gas-phase reaction Bi(OiPr)3 → BiH(OiPr)2 + Me2CO by ωB97M(2)//PBE0-D3(BJ) (remark: not checked against measurements) => reaction enthalpy at 298 K 100.2 kJ/mol
the gas-phase protolysis WCl6 + N2H4 → W(NH2NH)Cl5 + HCl by r²SCAN-D4//ωB97X-D3(BJ) (remark: the same calculation in ωB97M-V missed its lab check on transition metals' reaction enthalpies) => enthalpy of reaction at 298 K -43.1 kJ/mol
WOF4 + HCOOH → WO(HCOO)F3 + HF (gas-phase protonolysis) by PW6B95-D3(BJ)//ωB97X-D3(BJ) (remark: the same calculation in ωB97M-V missed its lab check on transition metals' reaction enthalpies) => enthalpy of reaction at 298 K 16.6 kJ/mol
gas-phase reaction Ta(NEt)Et3 → Ta(NEt)HEt2 + C2H4 by CCSD(T)//PBE0-D3(BJ) (remark: not checked against measurements) => reaction enthalpy at 298 K 116.5 kJ/mol
TiI4 + SiH3N(CH3)2 → Ti(N(CH3)2)I3 + SiH3I (ligand exchange, gas phase) by PBE0-D3(BJ)//ωB97X-D3(BJ) (remark: not checked against measurements) => enthalpy of reaction at 298 K -10.9 kJ/mol
gas-phase reaction Si(iPr)Cl3 → SiHCl3 + propene by ωB97M-V//PBE0-D3(BJ) (remark: not checked against measurements) => reaction enthalpy at 298 K 137.9 kJ/mol, G(products) − G(reactants) at 298 K and 1 bar 88 kJ/mol, G(products) − G(reactants) at 500 K and 1 bar 52 kJ/mol, G(products) − G(reactants) at 700 K and 1 bar 18 kJ/mol
gas-phase abstraction Ir(MeCp)(chd) + OH → Ir(cyclo[CH2CHCHCHCHCH])(MeCp) + H2O, chd: 1,3-cyclohexadiene by r²SCAN-D4//ωB97X-D3(BJ) (remark: the same calculation in ωB97M-V missed its lab check on transition metals' reaction enthalpies) => enthalpy of reaction at 298 K -125.9 kJ/mol
gas-phase reaction Al(N(CH3)2)2(CH3) → Al(N(CH3)2)(CH3N)(CH3) + CH3 by r²SCAN+rVV10//PBE0-D3(BJ) (remark: not checked against measurements) => reaction enthalpy at 298 K 324.9 kJ/mol
the gas-phase reaction IrF3 + SiH4 → IrHF2 + SiH3F by ωB97M(2)//PBE0-D3(BJ) (remark: not checked against measurements) => reaction enthalpy at 298 K -215.0 kJ/mol
the gas-phase reaction Ta(NtBu)(NMe2)3 + NH3 → Ta(NtBu)(NH2)(NMe2)2 + HNMe2 by CCSD(T)//PBE0-D3(BJ) (remark: not checked against measurements) => reaction enthalpy at 298 K 14.8 kJ/mol
gas-phase reaction GaCp3 + H2O → GaCp2(OH) + CpH by PBE0-D3(BJ) (remark: not checked against measurements) => reaction enthalpy at 298 K -5.0 kJ/mol, molar reaction entropy Δ_rS_m at 298 K and 1 bar 28 J/(mol K)
gas-phase reaction AsH2(tBu) → As(tBu) + H2 by r²SCAN-D4//PBE0-D3(BJ) (remark: not checked against measurements) => reaction enthalpy at 298 K 161.0 kJ/mol
gas-phase reaction IrCl(CO)2 + NH3 → Ir(NH2)(CO)2 + HCl by CCSD(T)//PBE0-D3(BJ) (remark: not checked against measurements) => reaction enthalpy at 298 K 49.5 kJ/mol
gas-phase reaction CHCF → CCF + H by r²SCAN-D4//PBE0-D3(BJ) => reaction enthalpy at 298 K 534.1 kJ/mol
the gas-phase reaction Ru(acac)3 → Ru(acac)2 + acac, acac: acetylacetonate by RPBE//PBE0-D3(BJ) (remark: not checked against measurements) => reaction enthalpy at 298 K 248.3 kJ/mol
gas-phase reaction AlH2(N(CH3)2) → AlH(N(CH3)2) + H by ωB97M-V//PBE0-D3(BJ) (remark: not checked against measurements) => reaction enthalpy at 298 K 368.0 kJ/mol
gas-phase silylation reaction NbI5 + SiH4 → Nb(SiH3)I4 + HI by CCSD(T)//ωB97X-D3(BJ) (remark: not checked against measurements) => enthalpy of reaction at 298 K 82.2 kJ/mol
gas-phase reaction MoOCl4 + Si(NH2)(OSiH3)3 → MoO(NH2)Cl3 + SiCl(OSiH3)3, second reactant: a molecular model of an amino group on oxide; surface modeled: silicon oxynitride by CCSD(T)//ωB97X-D3(BJ) (remark: not checked against measurements) => enthalpy of reaction at 298 K -20.1 kJ/mol
gas-phase reaction Al(N(CH3)2)Cl2 → AlHCl2 + CH3NCH2 by RPBE//PBE0-D3(BJ) (remark: not checked against measurements) => reaction enthalpy at 298 K 141.6 kJ/mol
the gas-phase reaction RhCp(CO)2 → RhCp(CO) + CO by ωB97M-V//PBE0-D3(BJ) (remark: not checked against measurements; a ground state's spin is unsure) => reaction enthalpy at 298 K 209.9 kJ/mol
gas-phase reaction WCl5 + Si(O)(OSiH3)2 → W(OSiCl(OSiH3)2)Cl4, second reactant: a molecular model of a silanone, which is an Si=O; surface modeled: silica by PBE0-D3(BJ)//ωB97X-D3(BJ) (remark: not checked against measurements; strong spin-orbit coupling is left out) => enthalpy of reaction at 298 K -327.3 kJ/mol
gas-phase reaction Rh(C2H4)2(acac) → Rh(C2H4)2 + acac, acac: acetylacetonate by ωB97M-V//PBE0-D3(BJ) in PySCF (remark: not checked against measurements; unsure, as CCSD(T) disagrees) => reaction enthalpy at 298 K 351.5 kJ/mol
the gas-phase ligand exchange HfI4 + AlH(CH3)2 → HfHI3 + Al(CH3)2I by PBE0-D3(BJ)//ωB97X-D3(BJ) (remark: not checked against measurements) => enthalpy of reaction at 298 K 30.4 kJ/mol
gas-phase reaction In(OEt)3 → In(OH)(OEt)2 + C2H4 by ωB97M-V//PBE0-D3(BJ) (remark: not checked against measurements) => reaction enthalpy at 298 K 52.8 kJ/mol, G(products) − G(reactants) at 298 K and 1 bar 4 kJ/mol, G(products) − G(reactants) at 500 K and 1 bar -32 kJ/mol, G(products) − G(reactants) at 700 K and 1 bar -67 kJ/mol
the gas-phase reaction HfCpCl3 + SiH3NHSiH3 → Hf(N(SiH3)2)Cl3 + CpH, second reactant: a molecular model of an imide bridge; surface modeled: silicon nitride by r²SCAN-D4//ωB97X-D3(BJ) (remark: not checked against measurements) => enthalpy of reaction at 298 K 68.8 kJ/mol
metathesis reaction WBr5 + BH3 → WHBr4 + BH2Br in the gas phase by ωB97M-V//ωB97X-D3(BJ) (remark: not checked against measurements; strong spin-orbit coupling is left out) => enthalpy of reaction at 298 K -18.4 kJ/mol, ΔG of reaction at 100 °C and 1 bar -27.6 kJ/mol, ΔG of reaction at 200 °C and 1 bar -29.8 kJ/mol, ΔG of reaction at 300 °C and 1 bar -31.9 kJ/mol, ΔG of reaction at 400 °C and 1 bar -33.9 kJ/mol
gas-phase ligand exchange via proton transfer MoCl4 + (CH3)2NNH2 → Mo(CH3N(CH3)NH)Cl3 + HCl by PBE0-D3(BJ)//ωB97X-D3(BJ) (remark: the same calculation in ωB97M-V missed its lab check on transition metals' reaction enthalpies) => enthalpy of reaction at 298 K -22.2 kJ/mol
gas-phase reaction AlMe2Cl + NH3 → AlMe2(NH2) + HCl by ωB97M(2)//PBE0-D3(BJ) (remark: not checked against measurements) => reaction enthalpy at 298 K 71.0 kJ/mol
gas-phase reaction GaH2(CF3) → GaH + CHF3 by r²SCAN-D4//PBE0-D3(BJ) (remark: not checked against measurements) => reaction enthalpy at 298 K 49.4 kJ/mol
metathesis reaction Si(CH3)4 + Zn(C2H5)2 → Si(CH2CH3)(CH3)3 + Zn(C2H5)(CH3) in the gas phase by PBE0-D3(BJ)//ωB97X-D3(BJ) (remark: not checked against measurements) => enthalpy of reaction at 298 K -8.7 kJ/mol
gas-phase reaction IrF3 + NH3 → IrF2(NH2) + HF by r²SCAN-D4//PBE0-D3(BJ) (remark: not checked against measurements; a ground state's spin is unsure) => reaction enthalpy at 298 K -63.3 kJ/mol
gas-phase ligand exchange MoO2(acac)2 + Si2H6 → MoH(O)2(acac) + CH3C(O)CHC(CH3)OSiH2SiH3, acac: acetylacetonate by r²SCAN-D4//ωB97X-D3(BJ) (remark: not checked against measurements) => enthalpy of reaction at 298 K 101.3 kJ/mol